First-principles data

Calculations on a Bi-for-Si substitution (Bi_Si) in orthorhombic PdHfSi in Pnma (1 of 8 replaced) with r²SCAN yield a lattice parameter a of 6.631 Å, a cell length b of 3.939 Å, a lattice parameter c of 7.640 Å, a mean distance between the dopant and its 9 nearest neighbours of 2.830 Å and a relative change in mean atomic volume of 3.803 %.

With r²SCAN, we obtain for a Ta-for-Mo substitution (Ta_Mo) in trigonal MoNbTi in P3m1 (1 of 9 replaced) a lattice parameter a of 4.516 Å, a lattice parameter c of 2.852 Å, a mean distance between the dopant and its 8 nearest neighbours of 2.818 Å and a relative change in mean atomic volume of 0.636 %.

With HSE06, we obtain for CdZn2Se3 in P31m a lattice parameter a of 7.152 Å, a lattice parameter c of 6.777 Å, a ρ_calc of 5.311 g/cc, a mean nearest-neighbour distance of 2.495 Å and a shortest nearest-neighbor distance of 2.443 Å.

Calculations on a Sb-for-N substitution (Sb_N) in beta-TaNO (1 of 16 replaced) with HSE06 yield a lattice parameter a of 5.042 Å, a cell length b of 5.087 Å, a lattice parameter c of 5.259 Å and a relative change in mean atomic volume of 4.391 %.

With r²SCAN, we obtain for tetragonal GaFeHf4 in P4/mcc a lattice parameter a of 6.430 Å, a lattice parameter c of 5.551 Å, a ρ_calc of 12.15 g/cc, a mean nearest-neighbour distance of 2.656 Å and a shortest nearest-neighbor distance of 2.632 Å.

Calculations on a Ta-for-Cr substitution (Ta_Cr) in triclinic K2MgH4Cr2O10 in P-1 (1 of 6 replaced) with HSE06 yield a lattice parameter a of 5.713 Å, a cell length b of 6.508 Å, a lattice parameter c of 7.700 Å, a mean distance between the dopant and its 4 nearest neighbours of 1.855 Å and a relative change in mean atomic volume of 1.801 %.

With r²SCAN, we obtain for a P-for-N substitution (P_N) in monoclinic AgZrHf2N in P2/m (1 of 6 replaced) a lattice parameter a of 4.523 Å, a cell length b of 4.432 Å, a lattice parameter c of 4.495 Å, a mean distance between the dopant and its 6 nearest neighbours of 2.401 Å and a relative change in mean atomic volume of 4.027 %.

With r²SCAN, we obtain for orthorhombic AlTi2O5 in Cmcm a lattice parameter a of 3.766 Å, a cell length b of 9.481 Å, a lattice parameter c of 9.657 Å, a ρ_calc of 3.905 g/cc, a mean nearest-neighbour distance of 1.889 Å and a shortest nearest-neighbor distance of 1.837 Å.

Calculations on a Pb-for-In substitution (Pb_In) in monoclinic In2Ni9Sc in C2/m (1 of 6 replaced) with r²SCAN yield a lattice parameter a of 8.336 Å, a cell length b of 4.814 Å, a lattice parameter c of 8.309 Å, a mean distance between the dopant and its 16 nearest neighbours of 2.932 Å and a relative change in mean atomic volume of 0.861 %.

Calculations on a Hg-for-Ga substitution (Hg_Ga) (site 4 of 5) in monoclinic Al3Ga5As4Sb4 in Cm (10% Hg-doped) with r²SCAN yield a lattice parameter a of 27.66 Å, a cell length b of 4.157 Å, a lattice parameter c of 7.276 Å, a mean distance between the dopant and its 4 nearest neighbours of 2.715 Å and a relative change in mean atomic volume of 0.788 %.

With HSE06, we obtain for a Cd-for-Zn substitution (Cd_Zn) in monoclinic Ti3Zn2O8 in C2/m (1 of 4 replaced) a lattice parameter a of 10.58 Å, a cell length b of 6.001 Å, a lattice parameter c of 5.068 Å, a mean distance between the dopant and its 4 nearest neighbours of 2.220 Å and a relative change in mean atomic volume of 2.725 %.

With r²SCAN, we obtain for a Ta-for-Nb substitution (Ta_Nb) in hexagonal Cu3Nb2Si in P63/mmc (1 of 12 replaced) a lattice parameter a of 4.887 Å, a lattice parameter c of 7.841 Å, a mean distance between the dopant and its 16 nearest neighbours of 2.875 Å and a relative change in mean atomic volume of -0.082 %.

Calculations on a Ta-for-Zr substitution (Ta_Zr) in tetragonal Pt3RuZr2Si4 in P-4m2 (1 of 8 replaced) with r²SCAN yield a lattice parameter a of 3.885 Å, a lattice parameter c of 10.53 Å, a mean distance between the dopant and its 12 nearest neighbours of 2.958 Å and a relative change in mean atomic volume of -0.540 %.

Calculations on Te substituting for As in Li2ThAs2 in P-3m1 (1 in 18) with r²SCAN yield a lattice parameter a of 4.306 Å, a lattice parameter c of 7.029 Å, a mean distance between the dopant and its 7 nearest neighbours of 2.965 Å and a relative change in mean atomic volume of 0.780 %.

Calculations on an In-for-Co substitution (In_Co) in tetragonal Ga2CoS4 in I-4 (12.5% In-doped) with r²SCAN yield a lattice parameter a of 5.308 Å, a lattice parameter c of 10.39 Å, a mean distance between the dopant and its 4 nearest neighbours of 2.469 Å and a relative change in mean atomic volume of 1.138 %.

Calculations on a Se-for-N substitution (Se_N) in trigonal Hf6N2O in P-31m (1 of 6 replaced) with r²SCAN yield a lattice parameter a of 5.660 Å, a lattice parameter c of 5.174 Å, a mean distance between the dopant and its 6 nearest neighbours of 2.520 Å and a relative change in mean atomic volume of 4.385 %.

With r²SCAN, we obtain for monoclinic Zn2Pt7Sr3 in C2/m a lattice parameter a of 9.639 Å, a cell length b of 5.564 Å and a lattice parameter c of 9.117 Å.

Calculations on cubic SnZnCa in F-43m with r²SCAN yield a lattice parameter a of 6.662 Å.

Calculations on orthorhombic AgCs2As in Cmcm with HSE06 yield a lattice parameter a of 11.20 Å, a cell length b of 8.257 Å, a lattice parameter c of 6.527 Å, a ρ_calc of 4.937 g/cc, a mean nearest-neighbour distance of 3.163 Å and a mean Ag–neighbor distance (2 nearest neighbors) of 2.549 Å.

Calculations on orthorhombic Cd3PbSSe3 in Pmm2 with r²SCAN yield a lattice parameter a of 4.343 Å, a cell length b of 9.093 Å and a lattice parameter c of 6.136 Å.

With PBEsol, we obtain for an Au-for-Fe substitution (Au_Fe) (site 2 of 2) in hexagonal GaFe6Mn in P-6m2 (1 of 18 replaced) (remark: doubtful) a lattice parameter a of 5.057 Å, a lattice parameter c of 4.067 Å, a mean distance between the dopant and its 12 nearest neighbours of 2.581 Å and a relative change in mean atomic volume of 4.497 %.

With r²SCAN, we obtain for orthorhombic Co2RhSc3Ge3 in Amm2 a lattice parameter a of 3.812 Å, a cell length b of 11.13 Å, a lattice parameter c of 6.572 Å, a ρ_calc of 6.828 g/cc, a mean nearest-neighbour distance of 2.536 Å and a shortest nearest-neighbor distance of 2.412 Å.

With r²SCAN, we obtain for In substituting for Sn in Na2ZnSn2S6 in Fdd2 (1 in 8) a lattice parameter a of 13.11 Å, a cell length b of 23.74 Å, a lattice parameter c of 7.302 Å, a mean distance between the dopant and its 4 nearest neighbours of 2.473 Å and a relative change in mean atomic volume of 0.263 %.

Calculations on a Re-for-Pd substitution (Re_Pd) in cubic PdSe2 (1 of 8 replaced) with r²SCAN yield a lattice parameter a of 6.205 Å, a mean distance between the dopant and its 6 nearest neighbours of 2.490 Å and a relative change in mean atomic volume of -1.506 %.

Calculations on a P-for-Te substitution (P_Te) (site 2 of 2) in orthorhombic TeS in P212121 (1 of 16 replaced) with r²SCAN+D3(BJ) yield a lattice parameter a of 6.542 Å, a cell length b of 7.327 Å, a lattice parameter c of 10.47 Å, a mean distance between the dopant and its 2 nearest neighbours of 2.088 Å and a relative change in mean atomic volume of -3.623 %.

With r²SCAN, we obtain for rhombohedral Al2Ga3P2Sb3 in R3m a lattice parameter a of 4.156 Å, a lattice parameter c of 51.02 Å, a ρ_calc of 4.507 g/cc, a mean nearest-neighbour distance of 2.483 Å and a shortest nearest-neighbor distance of 2.358 Å.

Calculations on a Pb-for-Sc substitution (Pb_Sc) in rhombohedral AlScY2O6 in R-3 (1 of 4 replaced) with r²SCAN yield a lattice parameter a of 5.555 Å, a lattice parameter c of 13.16 Å, a mean distance between the dopant and its 6 nearest neighbours of 2.271 Å and a relative change in mean atomic volume of 3.321 %.

Calculations on a Si-for-Ge substitution (Si_Ge) in monoclinic Co2Mg2Ge in C2/m (1 of 6 replaced) with PBEsol yield a lattice parameter a of 8.289 Å, a cell length b of 8.286 Å, a lattice parameter c of 4.196 Å, a mean distance between the dopant and its 4 nearest neighbours of 2.210 Å and a relative change in mean atomic volume of -0.684 %.

With r²SCAN, we obtain for a Pb-for-Bi substitution (Pb_Bi) in triclinic Bi2Ba5P in P-1 (1 of 8 replaced) a lattice parameter a of 8.213 Å, a cell length b of 9.169 Å, a lattice parameter c of 10.40 Å, a mean distance between the dopant and its 8 nearest neighbours of 3.710 Å and a relative change in mean atomic volume of 0.157 %.

Calculations on Ti2VO6 in Pnnm with HSE06 yield a lattice parameter a of 4.670 Å, a cell length b of 4.942 Å, a lattice parameter c of 8.356 Å, a ρ_calc of 4.179 g/cc, a mean nearest-neighbour distance of 1.844 Å and a shortest nearest-neighbor distance of 1.798 Å.

With PBEsol, we obtain for Se substituting for In (site 1 of 2) in InSb-IV in Cmcm (1 in 12) a lattice parameter a of 6.027 Å, a cell length b of 6.040 Å, a lattice parameter c of 18.35 Å, a mean distance between the dopant and its 8 nearest neighbours of 3.313 Å and a relative change in mean atomic volume of 2.179 %.

Calculations on Si substituting for Al in MnFe2Al in I4/mmm (1 in 8) with PBEsol yield a lattice parameter a of 3.946 Å, a lattice parameter c of 5.601 Å, a mean distance between the dopant and its 8 nearest neighbours of 2.370 Å and a relative change in mean atomic volume of -0.457 %.